Calculated properties

The etch step (*O)SiF3 + CF3(g) → *O• + SiF3(CF3)(g) (CF3• breaking the last Si-O back bond, from the Si side; once the site has reacted with 2 HF) on SiO2(101) (α-cristobalite, 4.9 F/nm²) (1.63 nm² surface cell) was studied in r2SCAN+rVV10, where its highest occupied level of the slab (after the step, with any gaseous product gone, relative to vacuum) equals -9.05 eV, its lowest unoccupied level of the slab (after the step, with any gaseous product gone, relative to vacuum) equals -7.38 eV and its change in the cell's outward dipole (after the step, with any gaseous product gone, from the surface before the step) equals -0.02 e Å.

The reaction Si-H* + SiMe3(NHSiMe3) → Si-NHSiMe3* + SiHMe3 (ligand's swap with surface hydrogen) on Si(100)-2×1 fully terminated by H–Si–Si–H dimers (1.18 nm² supercell) was studied in r2SCAN+rVV10 (remark: its k-points omit Γ, so the gap may be too wide), where its highest occupied level of the slab (before the step, relative to vacuum) equals -5.25 eV, its lowest unoccupied level of the slab (before the step, relative to vacuum) equals -3.56 eV and its highest occupied level of the slab (after the step, with any gaseous product gone, relative to vacuum) equals -4.84 eV.

The etch step *GaF + F2(g) → *GaF-F + F (on 1 As), where F is shared with Ga (F2 splitting its F-F bond; once the site has reacted with 1 F2) on bare (110) surface of GaAs (1.35 nm² surface cell) was studied in r2SCAN+rVV10 (remark: its k-points omit Γ, so the gap may be too wide), where its highest occupied level of the slab (before the step, relative to vacuum) equals -5.97 eV and its lowest unoccupied level of the slab (before the step, relative to vacuum) equals -4.27 eV.

Within r2SCAN+rVV10, the reaction Al(CH3)3(g) → Al(CH3)2* + CH3* (dissociative adsorption; Al(CH3)2 goes to the P atom and CH3 to the In atom) at two top atoms that face each other across a trough (bare In and bare P) on pristine InP(110) (1.47 nm² supercell) (remark: its k-points omit Γ, so the gap may be too wide) is found to have a highest occupied level of the slab (before the step, relative to vacuum) of -5.61 eV and a lowest unoccupied level of the slab (before the step, relative to vacuum) of -3.66 eV.

Within r2SCAN+rVV10, the etch step HF(g) → F (on 1 Al) + H (on 1 O) (HF splitting its H-F bond, starting over Al and O) on hydroxylated α-Al2O3(1-102) (4.1 nm⁻² terminal OH, 4.1 nm⁻² bridging OH) (1.22 nm² surface cell) is found to have a highest occupied level of the slab (before the step, relative to vacuum) of -6.53 eV, a lowest unoccupied level of the slab (before the step, relative to vacuum) of -1.34 eV and a change in the cell's outward dipole (with the products adsorbed, from the surface before the step) of -0.23 e Å.

The etch step (*Ge)2(*GeH)Ge(OH) + H2O(g) → (*Ge)2Ge(OH)2 + *GeH2 (H2O breaking the Ge-Ge dimer bond) on H/Ge(100)-(2×1) with H-Ge-Ge-H dimers (1.28 nm² surface cell) was studied in r2SCAN+rVV10 (remark: its k-points omit Γ, so the gap may be too wide), where its highest occupied level of the slab (before the step, relative to vacuum) equals -4.93 eV and its lowest unoccupied level of the slab (before the step, relative to vacuum) equals -3.54 eV.

Within r2SCAN+rVV10, the etch step (*O)Si(OH)3 + H2O(g) + H2O(g) → *OH + H2O(g) + Si(OH)4(g) (H2O breaking the last Si-O back bond, with a second H2O as the proton's relay; once the site has reacted with 2 H2O) on a-Si2N2O (1.7 NH2 nm⁻², 3.4 OH nm⁻², 3.4 NH nm⁻²) (at the Si atom initially coordinated to four O atoms at 1.62, 1.63, 1.63 and 1.68 Å, breaking the 1.68 Å bond, 1.18 nm² supercell) (remark: its edge-sharing tetrahedra may be unusually reactive; one patch of a glass that a learned potential made; one site of one small amorphous model; the surface is metastable, as it has a lower form) is found to have a highest occupied level of the slab (after the step, with any gaseous product gone, relative to vacuum) of -5.48 eV, a lowest unoccupied level of the slab (after the step, with any gaseous product gone, relative to vacuum) of -1.05 eV and a change in the cell's outward dipole (after the step, with any gaseous product gone, from the surface before the step) of -0.01 e Å.

Within r2SCAN+rVV10, the reaction O-H* + SnBr4 → O-SnBr3* + HBr (first ligand exchange) on a-InGaZnO4 (6.9 OH/nm²) (1.16 nm² supercell) (remark: one patch of a glass that a learned potential made) is found to have a highest occupied level of the slab (before the step, relative to vacuum) of -5.86 eV and a lowest unoccupied level of the slab (before the step, relative to vacuum) of -3.99 eV.

The reaction P2(g) → P2* (adsorption of a growth species) on clean AlAs(001)-c(4×4)β (1.28 nm² supercell) was studied in r2SCAN+rVV10 (remark: a bond of the slab itself opens; its k-points omit Γ, so the gap may be too wide), where its highest occupied level of the slab (before adsorption, relative to vacuum) equals -5.33 eV, its lowest unoccupied level of the slab (before adsorption, relative to vacuum) equals -4.15 eV, its highest occupied level of the slab (with the molecule adsorbed, relative to vacuum) equals -5.41 eV and its lowest unoccupied level of the slab (with the molecule adsorbed, relative to vacuum) equals -4.25 eV.

Within r2SCAN+rVV10, the etch step *OH + *OH → *O + H2O(g) (H2O forming from OH and a neighbouring OH; once the site has reacted with 2 HBr) on rutile-structured SnO2 (110) surface without adsorbates (1.29 nm² surface cell) (remark: sensitive to the slab's thickness; the initial surface may have a lower form) is found to have a highest occupied level of the slab (before the step, relative to vacuum) of -7.74 eV and a lowest unoccupied level of the slab (before the step, relative to vacuum) of -6.32 eV.

The etch step (*N)SiF3 + HF(g) → *NH + SiF4(g) (HF breaking the last Si-N back bond; once the site has reacted with 2 HF; the site also has a dative bond to *NH2) on β-Si3N4(10-10) with 4.5 NH2 and 4.5 NH per nm² (1.32 nm² cell) was studied in r2SCAN+rVV10, where its highest occupied level of the slab (after the step, with any gaseous product gone, relative to vacuum) equals -4.80 eV, its lowest unoccupied level of the slab (after the step, with any gaseous product gone, relative to vacuum) equals -0.76 eV and its change in the cell's outward dipole (after the step, with any gaseous product gone, from the surface before the step) equals 0.22 e Å.

The reaction O-H* + AsCl3 → O-AsCl2* + HCl (first ligand exchange) on monoclinic HfO2(-111) hydroxylated to 2.3 terminal OH/nm² and 2.3 bridging OH/nm² (1.31 nm² supercell) was studied in r2SCAN+rVV10 (remark: the reference surface relaxed to a lower form; the surface rearranged as it relaxed), where its highest occupied level of the slab (after the step, with any gaseous product gone, relative to vacuum) equals -7.37 eV, its lowest unoccupied level of the slab (after the step, with any gaseous product gone, relative to vacuum) equals -3.13 eV and its change in the cell's outward dipole (after the step, with any gaseous product gone, from the surface before the step) equals -0.45 e Å.